DFT results

Calculations on the SnTiS<sub>4</sub>(001) surface (P2<sub>1</sub>/c) (9.1 Å film) with GGA-PBEsol yield a conduction band minimum below the vacuum level of 5.10 eV.

With r2SCAN+D4, we obtain for the (010) surface of GaAl2Sb3 (Cc) (19.5 Å film) a conduction band minimum below the vacuum level of 4.08 eV.

With GGA-PBEsol, we obtain for a (001)-oriented slab of TiNa<sub>2</sub>O<sub>3</sub> (about 8 Å thick, with Ag for the outermost Na) a conduction band minimum below the vacuum level of 3.69 eV.

Calculations on the Fr<sub>3</sub>OI(10-10) surface (P6<sub>3</sub>/mmc) (7.0 Å film) with HSE yield a conduction band minimum below the vacuum level of 1.50 eV.

With r²SCAN, we obtain for the Hg<sub>4</sub>CdSe<sub>2</sub>Te<sub>3</sub>(100) surface (I-4m2) (4.5 Å film) a conduction band minimum below the vacuum level of 4.04 eV.

With HSE, we obtain for the ZnCd<sub>2</sub>SeTe<sub>2</sub>(010) surface (Cmc2<sub>1</sub>) (3.8 Å film) a conduction band minimum below the vacuum level of 3.26 eV.

With r²SCAN, we obtain for the AgBaSbSe<sub>3</sub>(001) surface (P2<sub>1</sub>/m) (9.0 Å film) a conduction band minimum below the vacuum level of 3.90 eV.

Calculations on the BiCaS<sub>2</sub>Cl(100) surface (C2/m) (6.6 Å film) with r²SCAN yield a conduction band minimum below the vacuum level of 3.93 eV.

With rVV10, we obtain for a two-dimensional structure of PtS<sub>2</sub>Cl<sub>2</sub> (C2/m) (4 layers) a conduction band minimum below the vacuum level of 6.27 eV.

With HSE, we obtain for the Zn<sub>2</sub>CdS<sub>3</sub>(010) surface (Cc) (11.7 Å film) a conduction band minimum below the vacuum level of 3.53 eV.

With HSE, we obtain for the Y<sub>4</sub>N<sub>2</sub>Te<sub>3</sub>(010) surface (C2/m) (8.1 Å film) a conduction band minimum below the vacuum level of 2.67 eV.

Calculations on the (100) surface of Cd5S3Te2 (Imm2) (8.6 Å film) with r²SCAN yield a conduction band minimum below the vacuum level of 3.96 eV.

Calculations on a Te substitutional on S (Te<sub>S</sub>) (site 4 of 6) in a sheet of Sb<sub>3</sub>AsS<sub>6</sub> (1 in 18) with HSE (remark: doubtful: the cell isn't fully relaxed) yield a conduction band minimum below the vacuum level of 3.96 eV.

Calculations on the SnAg<sub>2</sub>RaSe<sub>4</sub>(001) surface (I222) (8.5 Å film) with GGA-PBEsol yield a conduction band minimum below the vacuum level of 4.10 eV.

Calculations on a (110) film of Al2SbBi (about 9 Å thick) with HSE yield a conduction band minimum below the vacuum level of 3.85 eV.

With rVV10, we obtain for a two-dimensional structure of HfNAt (Pmmn) (2 layers) a conduction band minimum below the vacuum level of 3.97 eV.